Q: What does r2SCAN meta-GGA give for Cs2HgClBr3 (Immm)?
A: The lattice constant a is 5.522 Å, the lattice constant b is 5.614 Å, the lattice constant c is 17.55 Å, the density is 4.526 g/cm³, the mean distance to the nearest neighbour is 3.011 Å and the shortest distance from Cl to its first shell of neighbours is 2.761 Å.

Q: What does N12 give for the barium titanium tin oxide Ba2TiSnO6 (Fm-3m)?
A: The volume is 13 Å³/atom.

Q: What does r2SCAN+SOC give for the lithium copper bismuth sulfide LiCu2BiS4 (I-42m) (+1.5% equibiaxial strain in (001), other strain components zero)?
A: The density of states within about 0.2 eV of the Fermi level is 0.439 states/eV per atom, the energy relative to the unstrained cell is 2.957 meV/atom and the mean in-plane stress, positive in tension is 1.567 GPa.

Task: estimate the DFT (PBEsol) result for CoAu2CuSn2 intermetallic (Immm) (uniaxial strain ε = -1.5% along [100]) (remark: not the ground state).
Answer: longest distance from Sn to its first shell of neighbours 2.845 Å and mean transverse strain 0.561 %

Task: estimate the PET-MAD-S 1.6 (machine-learned potential) result for the lead cadmium tin sulfide Pb2CdSn2S5 (R-3m) (+0.75% isotropic strain within the (0001) plane).
Answer: volume 25 Å³/atom

Q: What does r2SCAN meta-GGA give for the cadmium bismuth hafnium oxide CdBi2HfO6 (R3) (remark: without LO-TO splitting)?
A: The highest zone-center phonon is 659 cm-1.

Q: What does OFR2 give for GaInB2As3Sb (Cm) (remark: doubtful: it includes the strain energy of another functional's geometry)?
A: The formation energy is 0.0 eV/atom.

Task: estimate the r2SCAN meta-GGA result for HfVS2Se2 (C2/m).
Answer: density of states within about 0.2 eV of the Fermi level 0.324 states/eV per atom, spin polarisation near the Fermi level 72.56 % and largest spin moment on one atom 1.344 μB

Task: estimate the DFT (PBEsol) result for the rubidium potassium selenide RbKSe (P42/mmc).
Answer: electron effective mass 0.31 m_e

Q: What does HSE06+D3(BJ) give for In3TlH4S4 (P1)?
A: The formation energy is -0.4 eV/atom.

Task: estimate the r2SCAN meta-GGA result for SrYGa4 intermetallic (F-43m).
Answer: volume 21 Å³/atom

Task: estimate the DD-RSH-CAM result for β-gallium(II) sulfide (relaxed from P63/mmc).
Answer: calculated smallest direct gap 3.107 eV
As measured, GaS (P63/mmc) has a smallest direct gap of 2.83 eV (single crystal, 298 K, E0 reflection peak at zone centre, possibly excitonic, same for both polarizations).

Task: estimate the SevenNet-l3i5 (machine-learned potential) result for CaRuO4F (C2/m).
Answer: volume 19 Å³/atom

Q: What does DFT-LDA give for TaYN2O (Fmm2)?
A: The volume is 12 Å³/atom.

Task: estimate the DFT-LDA result for the silver calcium tin chloride Ag2CaSnCl6 (R3).
Answer: formation energy -1.3 eV/atom

Q: What does r2SCAN meta-GGA give for the copper aluminum silicide CuAl4Si (R-3m) (in the PtAl4Si lattice)?
A: The density of states within about 0.2 eV of the Fermi level is 0.289 states/eV per atom, the Drude plasma energy (mean over directions) is 6.312 eV, the Drude plasma energy (in the basal plane) is 6.924 eV, the Drude plasma energy (along c) is 4.861 eV, the resistivity times mean free path, ρλ (mean over directions) is 12.33 10⁻¹⁶ Ω m² and the resistivity times mean free path, ρλ (in the basal plane) is 10.51 10⁻¹⁶ Ω m².